{"compound": "titanium monosilicide (TiSi)", "space_group": "P21", "method": "r2SCAN meta-GGA", "volume [Å³/atom]": 14.9}
{"compound": "magnesium beryllium selenide (Mg20BeSe21)", "space_group": "P1", "method": "HSEsol", "volume [Å³/atom]": 25.4}
{"compound": "MgBiSbO6", "space_group": "P312", "method": "HSE06 hybrid DFT", "formation energy [eV/atom]": -1.40}
{"compound": "CsNa2TaP8", "space_group": "P4/nnc", "method": "r2SCAN+rVV10", "volume [Å³/atom]": 26.6}